{"formula": "the aqueous cleavage of the Ge-Si bond of Ge(OH)2-Si on an edge of a ten-atom cage cut from silicon and capped with H, as on a (100) face, with Si elsewhere (a cluster model of SiGe) by OH⁻", "case": "3 further explicit waters, etchant at 1 mol/L, associative path", "xc": "ωB97M-V/SMD//B3LYP-D4", "remark": "this method missed its lab check; ωB97M-V's barriers for Ge and SiGe are far above those from measured etch rates", "gas-phase electronic component of the free-energy barrier at 25 °C [kJ/mol]": -109.1, "implicit-solvent correction to the activation free energy at 25 °C [kJ/mol]": 116.8, "ZPE part of the Gibbs barrier (25 °C) [kJ/mol]": 0.3, "thermal enthalpy component of the free energy barrier at 25 °C [kJ/mol]": -2.7, "-TΔS term in the Gibbs free energy barrier at 25 °C [kJ/mol]": 61.0}
{"formula": "the aqueous cleavage of the Si-O bond of Si(OSiH3)F2-OSiH3 (a cluster model of SiO2) by HF", "case": "2 further explicit waters, etchant at 1 mol/L, associative path", "xc": "ωB97M-V/SMD//B3LYP-D4", "remark": "this method missed its lab check", "gas-phase electronic component of the free-energy barrier at 25 °C [kJ/mol]": -15.7, "implicit-solvent correction to the activation free energy at 25 °C [kJ/mol]": -7.3, "ZPE part of the Gibbs barrier (25 °C) [kJ/mol]": 6.7, "thermal enthalpy component of the free energy barrier at 25 °C [kJ/mol]": -3.4}
{"formula": "reaction of HF2⁻ with the SiGe oxide model cluster Ge(OH)3-OSiH3 in water that breaks the Ge–O bond", "case": "6 extra explicit H2O, [etchant] = 1 M, associative pathway", "xc": "ωB97M-V/SMD//B3LYP-D4", "remark": "this method missed its lab check", "gas-phase electronic component of the free-energy barrier at 25 °C [kJ/mol]": -64.8, "implicit-solvent correction to the activation free energy at 25 °C [kJ/mol]": 36.4, "ZPE part of the Gibbs barrier (25 °C) [kJ/mol]": 10.5, "thermal enthalpy component of the free energy barrier at 25 °C [kJ/mol]": -0.4, "-TΔS term in the Gibbs free energy barrier at 25 °C [kJ/mol]": 57.5}
{"formula": "the aqueous cleavage of the Si-O bond of SiF3-OSiH3 (a cluster model of SiO2) by HF2⁻", "case": "3 further explicit waters, etchant at 1 mol/L, associative path", "xc": "ωB97M-V/SMD//B3LYP-D4", "remark": "this method missed its lab check", "gas-phase electronic component of the free-energy barrier at 25 °C [kJ/mol]": 4.0, "implicit-solvent correction to the activation free energy at 25 °C [kJ/mol]": 27.1, "ZPE part of the Gibbs barrier (25 °C) [kJ/mol]": -2.4, "thermal enthalpy component of the free energy barrier at 25 °C [kJ/mol]": 1.1, "-TΔS term in the Gibbs free energy barrier at 25 °C [kJ/mol]": -3.9}
{"formula": "reaction of H3PO4 with the yttrium silicate model compound Y(OH)2(H2O)-OSi(OH)3 to break the Y–O bond under aqueous conditions", "case": "plus 3 explicit H2O, etchant conc. 1 M, route beginning with attachment of the incoming group to the metal", "xc": "ωB97M-V/SMD//B3LYP-D4", "remark": "this method missed its lab check; the metal has fewer neighbors than in many solids, so may react far more easily than its film; the metal may hold too few waters; ωB97M-V's barriers on metals are below measured ones; forms with a further bridge, which can be much lower, were left out", "gas-phase electronic component of the free-energy barrier at 25 °C [kJ/mol]": 16.0, "implicit-solvent correction to the activation free energy at 25 °C [kJ/mol]": 29.8, "ZPE part of the Gibbs barrier (25 °C) [kJ/mol]": -4.5, "thermal enthalpy component of the free energy barrier at 25 °C [kJ/mol]": -1.9}
{"formula": "aqueous-phase rupture of the Si–O linkage by H2O, facilitated by H3PO4, in zirconium silicate modeled as the cluster SiF3-OZr(OH)3", "case": "3 extra explicit H2O, [etchant] = 1 M, associative pathway", "xc": "ωB97M-V/SMD//B3LYP-D4", "remark": "this method missed its lab check; the metal has fewer neighbors than in many solids, so may react far more easily than its film; the metal may hold too few waters; forms with a further bridge, which can be much lower, were left out", "gas-phase electronic component of the free-energy barrier at 25 °C [kJ/mol]": -130.4, "implicit-solvent correction to the activation free energy at 25 °C [kJ/mol]": 175.4, "ZPE part of the Gibbs barrier (25 °C) [kJ/mol]": -3.1, "thermal enthalpy component of the free energy barrier at 25 °C [kJ/mol]": -1.2, "-TΔS term in the Gibbs free energy barrier at 25 °C [kJ/mol]": 2.0}
{"formula": "the aqueous oxidation of the Si-Si bond of SiH(OH)-Si on an edge of a ten-atom cage cut from silicon and capped with H, as on a (100) face (a cluster model of silicon) by peracetic acid with HF", "case": "3 further explicit waters, etchant at 1 mol/L, its parts already together, multistep oxidation", "xc": "ωB97M-V/SMD//B3LYP-D4", "remark": "this method missed its lab check", "gas-phase electronic component of the free-energy barrier at 25 °C [kJ/mol]": 35.8, "implicit-solvent correction to the activation free energy at 25 °C [kJ/mol]": -20.5, "ZPE part of the Gibbs barrier (25 °C) [kJ/mol]": 0.7, "thermal enthalpy component of the free energy barrier at 25 °C [kJ/mol]": 1.1, "-TΔS term in the Gibbs free energy barrier at 25 °C [kJ/mol]": 55.4}
{"formula": "aqueous cleavage of the Si-Si bond of Si(OH)3-SiH2CH3 (a cluster model of carbon-doped silicon) by water", "case": "associative mechanism, in pure water, 3 extra water molecules treated explicitly", "xc": "ωB97M-V/SMD//B3LYP-D4", "remark": "this method missed its lab check", "gas-phase electronic component of the free-energy barrier at 25 °C [kJ/mol]": 83.1, "implicit-solvent correction to the activation free energy at 25 °C [kJ/mol]": -14.7, "ZPE part of the Gibbs barrier (25 °C) [kJ/mol]": 7.8, "thermal enthalpy component of the free energy barrier at 25 °C [kJ/mol]": -3.9, "-TΔS term in the Gibbs free energy barrier at 25 °C [kJ/mol]": 50.2}
{"formula": "reaction of HCl with the germanium silicate model compound GeF3-OSi(OH)3 to break the Ge–O bond under aqueous conditions", "case": "associative mechanism, 3 additional explicit waters, preformed etchant complex at 1 mol/L", "xc": "ωB97M-V/SMD//B3LYP-D4", "remark": "this method missed its lab check", "gas-phase electronic component of the free-energy barrier at 25 °C [kJ/mol]": 13.8, "implicit-solvent correction to the activation free energy at 25 °C [kJ/mol]": 8.2, "ZPE part of the Gibbs barrier (25 °C) [kJ/mol]": 2.7, "thermal enthalpy component of the free energy barrier at 25 °C [kJ/mol]": -3.1, "-TΔS term in the Gibbs free energy barrier at 25 °C [kJ/mol]": 7.0}